Computed values

Cl on O's site in amorphous In-Zn oxide (In:Zn = 1:1), mean over sites; r2SCAN (remark: a learned potential made the glass; not checked against measurements; some sites trap no further electrons; some of its traps are shallow in r2SCAN, and may ionise in a larger cell); transition level below conduction band (+1/-1) -1.18 eV
TiO₂ in the rutile structure with Ti partially replaced by Ga and Ta (4 and 4, respectively, in 8 formula units), lowest-energy configuration found, relaxed to zero stress, space group P4̄21m; r2SCAN+rVV10 (remark: not checked against measurements); share of O in the valence band edge 0.99; share of Ta in the conduction band edge 0.71; share of Ga in the conduction band edge 0.23; share of O in the conduction band edge 0.06
Pca2₁ ZrO₂ with 18.8% Lu on cation sites, compensated by vacancies on 4.69% of O sites, fully relaxed, one Zr₂₆Lu₆O₆₁ special quasirandom structure (SQS), single-domain, x_1 along the long axis and x_3 along P, with P referenced to fluorite; r2SCAN (remark: not checked against measurements; the polar phase is strongly distorted); elastic constant C11 307 GPa; elastic constant C22 387 GPa; elastic constant C33 367 GPa; elastic constant C23 127 GPa; elastic constant C13 83 GPa; elastic constant C12 124 GPa
N,N'-diisopropyl-N'',N''-dimethylguanidine adsorbed on α-cristobalite SiO2(101) with 4.9 single silanols per nm², adsorbed without dissociation, 0.61/nm²; ωB97M-V//r2SCAN+rVV10 (remark: the same calculation in r2SCAN+rVV10 missed its lab check; at best metastable, as a reacted form is lower in r2SCAN+rVV10); adsorption energy (negative if bound) -1.20 eV
reaction SiH₂(SiH₃)-SiH₃ + H2O (Si-Si cleavage, aqueous, Si cluster model), competing direct path, no adduct formed, not the lowest path found, 3 extra explicit waters, pure water; ωB97M-V/SMD//B3LYP-D4 (remark: this method missed its lab check); Gibbs energy barrier at 25 °C (largest rise from the reactants or any minimum reached first) 137.2 kJ/mol
one Mo atom on free-standing pristine monolayer 1T-SnS2; rev-vdW-DF2 on r2SCAN+rVV10 geometries (remark: not checked against measurements; a trap on the path costs more to leave; assumes that the spin changes freely); barrier to pass through the sheet from where it lands 0.98 eV
perovskite LaScO3, (110) film at -2% biaxial strain, space group Pnma; DD-PBE0 on r2SCAN+rVV10 geometries (remark: not checked against measurements); theoretical band gap 6.0 eV
polar Pca2₁ phase of Hf₀.₅Zr₀.₅O₂ with 3.12 cat.% La and F on 1.56% of anion sites, fully relaxed, one Zr₁₆Hf₁₅LaO₆₃F special quasirandom structure (SQS), single-domain, x_1 along the long axis and x_3 along P, with P referenced to fluorite; r2SCAN+rVV10 (remark: not checked against measurements); piezoelectric constant d33 -2.7 pm/V; piezoelectric constant d31 -2.8 pm/V; piezoelectric constant d32 -2.2 pm/V; piezoelectric constant d15 -2.9 pm/V; piezoelectric constant d24 7.8 pm/V; piezoelectric constant d33,f of a clamped film (along c) -4.31 pm/V